* GaVO4 (space group Cmcm): DFT (PBEsol) aggregate shear-wave velocity V_S 3.634 km/s, Debye temperature (elastic) 532.9 K
* AlGaTe₅ (space group I4̄): PET-OMat-S (machine-learned potential) aggregate shear-wave velocity V_S 1.796 km/s, Debye temperature (elastic) 180.1 K
* La8Sb2Te4SeS (space group C2/m): PET-MAD-S 1.6 (machine-learned potential) aggregate shear-wave velocity V_S 2.131 km/s, Debye temperature (elastic) 221.9 K
* Cs₃RbBr₄F₄ (space group Amm2): PET-MAD-S 1.6 (machine-learned potential) aggregate shear-wave velocity V_S 1.409 km/s, Debye temperature (elastic) 151.2 K